Calculated properties

Within PBEsol on r2SCAN+rVV10 geometries, (001)-oriented polar orthorhombic HfO2 (space group Pca2_1) between short-circuited (110)-oriented tungsten electrodes (8 cation planes thick, bcc W strained to fit the film, abrupt single-domain model, polarization counted from cubic fluorite, with 1 O added for each outermost cation at its top interface, polarized toward the top interface) (remark: not checked against measurements) is found to have a shift of the top interface's electron barrier from the stoichiometric interface's of -0.52 eV. Within LAK ΔSCF on r2SCAN geometries, an O atom (of a hydroxyl; neighbours In at 2.28 Å (which has 6 O), In at 2.41 Å (6 O), In at 2.48 Å (6 O); H at 0.965 Å; 0.97 Å from the defect) at interstitial H (charge +1; as a hydroxyl; nearest metals In at 2.7 Å, Zn at 2.7 Å, Zn at 2.8 Å, In at 2.8 Å and In at 2.9 Å) in amorphous phase of In-Ga-Zn-O with 4:1:1 cation stoichiometry (remark: a learned potential made the glass; without the cell's charged background, about 0.2 eV higher per unit of positive charge) is found to have a core-level O 1s binding-energy shift (relative to its element's mean in the defect-free film) of 1.81 eV. The band of the O-H stretch of weakly hydrogen-bonded OH bonded to Si (one mode per cell) at the reacting site before the step Zn-O-H* + Hf(NMe2)4 → Zn-O-Hf(NMe2)3* + HNMe2 (earlier: ZnMe2 binds at O-H and loses Me as CH4, then H2O replaces the grafted group's Me with OH, releasing CH4) on α-cristobalite SiO2(101) with 4.9 single silanols per nm² (1.6 nm² cell) was studied in DFT-PBEsol (remark: not checked against measurements; rough, from few k-points), where its infrared intensity (per cell, summed over both in-plane directions) equals 510 km/mol. The reaction O-H* + O-BCl2* → (O)2BCl* + HCl (later ligand exchange; following O-H* + BCl3 → O-BCl2* + HCl; the grafted B is bonded to two O of the surface) on hydroxylated m-HfO2(001) (7.6 bridging OH nm⁻²) (1.06 nm² cell) was studied in HSE06-D3(BJ)//r2SCAN+rVV10, where its calculated gap of the thin slab with its surface states (after the step, with any gaseous product gone) equals 5.83 eV, its highest occupied level of the slab (after the step, with any gaseous product gone, relative to vacuum) equals -7.90 eV and its lowest unoccupied level of the slab (after the step, with any gaseous product gone, relative to vacuum) equals -2.07 eV. Within DFT-r2SCAN, an O atom (bonded to 4 In; 2.50 Å from the defect) at interstitial H (charge -1; as H on metal; nearest metals In at 1.8 Å, In at 2.0 Å, In at 3.1 Å, In at 3.2 Å and In at 3.2 Å) in non-crystalline In2O3 (remark: such values missed their lab check; a learned potential made the glass; usually not the lowest form at this charge) is found to have a quadrupole coupling C_Q of ¹⁷O of 1.91 MHz and a field-gradient asymmetry η of 0.89. The etch step (*Ge)GeHCl2 → *GeCl + GeHCl(g) (GeHCl leaving) on slab of Ge(111) whose top-layer atoms are each capped with one H (1.25 nm² cell) was studied in RPBE//r2SCAN+rVV10 (remark: r2SCAN+rVV10 missed its lab check on desorption), where its reaction energy (to the separated products) equals 0.96 eV and its desorption energy of the gaseous product equals -0.01 eV. Within optB88-vdW on rev-vdW-DF2 geometries, an ordered monolayer of the carboxylic acid C11H5F17O2 (R-COOH → RCOO* + ½ H2, R = 1H,1H,2H,2H-perfluorodecyl) on bare W(110) (remark: not checked against measurements; a small difference, which magnifies errors; at one density or more, a carboxylate has bent over, and binds through its carbon too) is found to have a reaction energy per added molecule (on going from 2.83 to 3.54 per nm², negative if favourable) of -3.6 eV. Within HSE06-D3(BJ) on r2SCAN+rVV10 geometries, a parallel MgBr2/ZrSe2 bilayer (MgBr2 on top) halfway between AbC AbC and AbC BcA stacking (sites lettered from the bottom, anions in capitals, strained to a common lattice) (remark: not checked against measurements; sensitive to the layer spacing, which this method didn't relax) is found to have an energy relative to AbC AbC stacking of 24.94 meV per unit cell. Within r2SCAN+rVV10//rev-vdW-DF2, the bond-breaking step HCOOH* → HCOO* + hydrogen adatom on molybdenum (110) with a preadsorbed (CH3)3CN density of 2.9 nm⁻² (1.75 nm² cell) (remark: not checked against measurements) is found to have a reaction energy (each species adsorbed separately) of -1.54 eV. Within r2SCAN+rVV10//rev-vdW-DF2, CH3C(C)CH2_ads → CH3C(C)CH_ads + H_ads on silicon-terminated Mo5Si3(110) (remark: the same calculation in rev-vdW-DF2 missed its lab check) is found to have an activation barrier from the adsorbed reactant of 1.38 eV. Within r2SCAN+rVV10, the reaction N-H* + AlMeCl2 → N-AlCl2* + CH4 (first ligand exchange) on β-Si3N4(0001) with 6.0 NH2 and 6.0 NH per nm² (1.50 nm² cell) (remark: not checked against measurements) is found to have an adsorption energy before reaction (negative if bound) of -2.10 eV, a reaction energy (from the separated reactants to the separated products) of -1.33 eV, a reaction energy (from the separated reactants to the separated products, at the best site found) of -2.51 eV, a reaction energy (from the separated reactants to the adsorbed products, before desorption) of -1.52 eV and a desorption energy of the gaseous product of 0.19 eV. Within TASK on r2SCAN geometries, heavily Tl-doped ZnO (P6₃mc) at a doping level of 5.9×10²⁰ cm⁻³ (1.39% of Zn replaced) (periodic array of neutral dopants, at the undoped r2SCAN lattice, no spin-orbit coupling) (remark: not checked against measurements; its carriers are neither clearly free nor bound) is found to have a calculated gap between the doped cell's filled and empty bands (at the sampled k-points) of 0.126 eV. Within r2SCAN with half a core hole, a hydroxyl's O at interstitial H (charge +1) in non-crystalline Ga2O3 (remark: such values missed their lab check; a learned potential made the glass; some sites include a lasting rearrangement of the glass) is found to have an onset of the O K-edge absorption (where the cross-section reaches 0.25 Mb, with 1 eV broadening, calibrated to ZnO's measured peak, mean over 31 sites) of 534.43 eV, an onset of the O K-edge absorption (where the cross-section reaches 0.25 Mb, with 1 eV broadening, calibrated to ZnO's measured peak, lowest of 31 sites) of 533.74 eV, an onset of the O K-edge absorption (where the cross-section reaches 0.25 Mb, with 1 eV broadening, calibrated to ZnO's measured peak, highest of 31 sites) of 535.21 eV, a scatter (1σ) of the onset of the O K-edge absorption (over 31 sites) of 0.37 eV, an onset of the O K-edge absorption (where the cross-section reaches 0.25 Mb, with 1 eV broadening, calibrated to ZnO's measured peak, mean over the 26 sites where it's bonded to 2 Ga) of 534.42 eV and an onset of the O K-edge absorption (where the cross-section reaches 0.25 Mb, with 1 eV broadening, calibrated to ZnO's measured peak, mean over the 5 sites where it's bonded to 3 Ga) of 534.50 eV. Within LAK on r2SCAN geometries, a Ga atom (bonded to 5 O; to 4 O without the defect; 3.25 Å from the defect) at an O vacancy with one H 3.6 Å away (charge -1; as H on metal; the missing O was bonded to 2 In and 1 Zn; the metals nearest to the vacant site are Zn at 1.4 Å, Ga at 1.5 Å, In at 2.4 Å, Zn at 2.9 Å and Zn at 3.5 Å) in amorphous InGaZnO4 generated with a cooling rate of 3 K/ps (remark: such values missed their lab check; a learned potential made the glass; metals trap two of the electrons, and in HSE06 such forms are almost never as stable as charge +1) is found to have a quadrupole coupling C_Q of ⁷¹Ga of 12.5 MHz. Within rev-vdW-DF2, the reaction HfCp2* + H* → Hf(Cp)* + CpH* on Si-terminated HfSi(210) (axes b < c < a) (remark: this method puts whole depositions too far uphill) is found to have a reaction energy (each species adsorbed separately) of 0.38 eV. the reaction RhCp(CO)2(g) + 25/4 O2(g) → Rh(s) + 5 CO2(g) + 2 CO(g) + 5/2 H2O(g) was studied in CCSD(T) with measured sublimation enthalpies, where its reaction enthalpy at 298 K equals -27.19 eV. Within DD-PBE0, interstitial F in amorphous In-Ga-Zn oxide (In:Ga:Zn = 1:3:2) (at a site where it rests at charge -1 as a fluoride ion, with F bonded to Ga at 2.00 Å, In at 2.24 Å, Fermi level at the conduction band minimum, against ½F2) (remark: a learned potential made the glass; not checked against measurements; one site in one model) is found to have a formation energy (charge -1) of -4.12 eV. H3PO4-induced splitting of Ge(OH)-OGeOH (GeO model cluster) at its Ge–O bond under aqueous conditions (3 further explicit waters, etchant at 1 mol/L, associative path) was studied in ωB97M-V/C-PCM//B3LYP-D4 (remark: this method missed its lab check; in ωB97M-V/SMD it lies below a neighboring minimum, so is no barrier from that side), where its Gibbs energy of the second transition state relative to the separated reactants (H transfer, 25 °C) equals -23.0 kJ/mol. the reaction Ni(acac)2* → Ni(CH3C(O)CHC(CH2)O)(acac)* + H* on Ni/Si-terminated NiSi(111) precovered with 5.2 Cl per nm² (1.54 nm² cell, acac: acetylacetonate) was studied in r2SCAN+rVV10//rev-vdW-DF2 (remark: the same calculation in rev-vdW-DF2 missed its lab check on clean surfaces' barriers; the layer rearranges into a higher form than its reference, and a lower one may exist; the search may have missed a lower arrangement of the layer; it binds differently on the clean surface), where its energy of the transition state less that on the clean surface, both relative to the gas equals 2.18 eV. the gas-phase ion-pair formation e⁻ + GeCl3(NMe2) → GeCl3⁻ + NMe2⁺ (rearranged) + e⁻ was studied in B2GP-PLYP-D3(BJ)//ωB97X-D3(BJ) (remark: not checked against measurements), where its thermochemical threshold energy at 0 K equals 5.08 eV. a Si dangling bond (backed by two O and one Si) with Sb in place of the Si near the interface of SiO2 on Si0.75Ge0.25(110) strained to Si (1.4 Å into the amorphous SiO2 from interface 1) was studied in DFT-HSE06 (remark: one site in one model; not checked against measurements), where its passivation reaction energy (negative if exothermic) exchanging atoms with rhombohedral Sb and Si (Fermi level at mid-gap of Si0.75Ge0.25) equals 1.16 eV. A substitutional Li dopant in cubic diamond (C) (charge -2, spin 1/2, about C3v symmetry, nucleus: C with 4 C at 1.53 to 1.55 Å, 2.4 Å from the atom with the most spin, mean of 3 alike) was studied in PBEsol on HSE06 geometries, where its isotropic ¹³C hyperfine coupling a equals 22.4 MHz, its axial ¹³C hyperfine coupling b (A∥ = a + 2b) equals 3.47 MHz and its net spin on the atom (in its Voronoi cell) equals 0.026 electrons. A Br-on-O substitution in trigonal YOF was studied in DFT-HSE06 (remark: this charge state isn't settled), where its distance from the Br atom to its nearest neighbour, Y (charge -2) equals 2.64 Å, its displacement of the Br atom from the lattice site (charge -2) equals 0.47 Å, its distance from the Br atom to its nearest neighbour, Y (charge -3) equals 2.64 Å and its displacement of the Br atom from the lattice site (charge -3) equals 0.48 Å. Within TASK, V_O with 2 N substituting for 2 adjacent O, near the amorphous HfO2/amorphous SiO2 interface (1.2 Å into the amorphous HfO2 from interface 1) (remark: one site in one model; a nearby site is lower; a lower state of another sort isn't counted; the same calculation in HSE06 missed its lab check) is found to have a transition level above valence band of amorphous HfO2 (0/-1) of 3.83 eV.